Computed values

Hf₃B₂ (P4/mbm, #127) / DFT-LDA (remark: doubtful: it includes the strain energy of another functional's geometry) / formation energy: -0.48 eV per atom
HfTiCrSi₂ (Cmmm, #65) / SevenNet-0 (machine-learned potential) (remark: doubtful: it relaxed to a cell whose proportions differ from the given one's by over 8%) / shear modulus (Hill average): 60.57 GPa / Young's modulus (Hill average): 162.0 GPa / highest zone-centre vibration of the computed cell: 519.6 cm⁻¹ / energy of mixing from Hf2CrSi2 and Ti2CrSi2 in the P4/mbm structure: 0.159 meV/atom / Poisson's ratio (Hill average): 0.337 / longitudinal speed of sound in a polycrystal: 5.806 km/s
Pt2PdNi9 (P4/mmm), neutral Pd vacancy, 48-atom cell, from the pure elements / DFT (PBEsol) / formation energy: 1.84 eV
CoNiInSb (P21), (100) surface, 9.7 Å film / HSE06 hybrid DFT / work function: 4.46 eV
Nb₇Ir₆ (R3̄m, #166) / DFT-LDA (remark: doubtful: it includes the strain energy of another functional's geometry) / formation energy: -0.47 eV per atom
In₅N₃P₂(112̄0) surface (R3m, #160), film thickness 5.6 Å / HSE06 hybrid DFT / computed band gap: 1.16 eV
BaSrTe₂ (R3m, #160) / PET-MAD-S 1.6 (machine-learned potential) / bulk modulus: 32 GPa
CuCd₂GaS₄(010) surface (Cm, #8), film thickness 9.7 Å / DFT (PBEsol) / electron affinity: 4.20 eV
Cu2ZnSnS4 (I-4), Se substituting for Zn, 1 in 4 / r2SCAN+rVV10 / computed widest gap near the Fermi level: 0.216 eV / computed gap between filled and empty levels: 0.216 eV
Sn₂PtS₅Se (Cm, #8) / DFT (PBEsol) (remark: doubtful: it includes the strain energy of another functional's geometry) / formation energy: -0.46 eV per atom
anti-ThCr2Si2-type Gd₂BiO₂(100) surface, film thickness 3.9 Å / r2SCAN meta-GGA / surface energy: 0.94 J/m²
BaGa₂Si₂(100) surface (Cmcm, #63), film thickness 4.3 Å / DFT-LDA / work function: 3.51 eV
Cu₂ZnCl₄ (I4̄2m, #121) / PET-OMat-S (machine-learned potential) / bulk modulus: 22 GPa
Nb₆WPt(100) surface (I4/mmm, #139), film thickness 11.4 Å / r2SCAN meta-GGA / work function: 4.40 eV
Na2AuSb (Cmcm), P substituting for Sb, 1 in 8 / DFT (PBEsol) / substitution energy: 0.00 eV
Hf₄Ti₄C₅ (R3m, #160), substitutional P impurity at the C site (P_C) (site 3 of 3), substitution level 1/10 / DFT (PBEsol) / density of states within about 0.4 eV of the Fermi level: 0.453 states/eV per atom
Ca₂MgTeS₂ (Immm, #71) / r2SCAN meta-GGA / volume: 24.2 Å³ per atom
Ta₂Nb₃C₂N₃ (P3m1, #156) / DFT (PBEsol) / density of states within about 0.4 eV of the Fermi level: 0.441 states/eV per atom
Na₃Ba₃PBi₂(101̄0) surface (P6̄2m, #189), film thickness 7.2 Å / GW (G₀W₀@r2SCAN) / computed smallest direct gap: 1.023 eV
La₂Cu₂O₅ (Pbam, #55) / HSE06 hybrid DFT / density of states within about 0.4 eV of the Fermi level: 0.190 states/eV per atom
Hf₅TiC₆ (P4/mmm, #123), neutral Hf vacancy defect (Vac_Hf) (site 3 of 3), supercell size: 48 atoms / r2SCAN meta-GGA / mean outward shift of the defect site's first shell of neighbours: 0.071 Å / largest shift of a host atom: 0.087 Å
Y6BiAs2S3 (P-1), neutral S vacancy (site 2 of 2), 36-atom cell / DFT (PBEsol) / density of states within about 0.4 eV of the Fermi level: 0.352 states/eV per atom
Sn₅Ge₅Si₆ (P3m1, #156), substitutional In impurity at the Ge site (In_Ge) (site 5 of 5), substitution level 1/15 / HSE06 hybrid DFT / computed widest gap near the Fermi level: 0.272 eV / computed gap between filled and empty levels: 0.000 eV
LiLuC₂O₆ (R3̄, #148), substitutional Ti impurity at the Lu site (Ti_Lu), substitution level 1/4 / LDA+U / net spin moment of the cell: 0.999 μB / largest spin moment on one atom: 0.940 μB
K2NiF4-type Ba₂SnO₄, substitutional Ge impurity at the O site (Ge_O) (next to 1 Sn), substitution level 1/20 / r2SCAN meta-GGA / substitution energy: 7.64 eV
SrSbAsO₆ (P312, #149), neutral Cu interstitial (Cuᵢ), supercell size: 27 atoms / HSE06 hybrid DFT / computed widest gap near the Fermi level: 2.952 eV / computed gap between filled and empty levels: 0.000 eV
IrB(100) surface (P4/nmm, #129), film thickness 8.5 Å / r2SCAN meta-GGA / work function: 5.19 eV
La3Y2Au3, (001) film, about 11 Å thick (on the ordered crystal's own axes) / mBEEF / computed band gap: 0.00 eV
RuIr₇ (Fm3̄m, #225), substitutional Mn impurity at the Ir site (Mn_Ir) (next to 12 Ir), substitution level 1/28 / r2SCAN meta-GGA / lattice constant a: 7.668 Å / mean distance from the doped site to its 12 nearest neighbours: 2.712 Å / change in volume per atom: -0.188 %
BaAu2AlSn (P4/nmm) / SOGGA11 / density of states within about 0.4 eV of the Fermi level: 0.472 states/eV per atom
LaAgInGa(110) surface (F4̄3m, #216), film thickness 7.5 Å / HSE06 hybrid DFT (remark: doubtful) / work function: 3.82 eV
Y₂Co₂Zn (P4/mbm, #127), substitutional Ga impurity at the Zn site (Ga_Zn), substitution level 1/6 / r2SCAN meta-GGA (remark: doubtful: the cells may be in different spin or electronic states, so their differences needn't come from the stated change) / substitution energy: -2.29 eV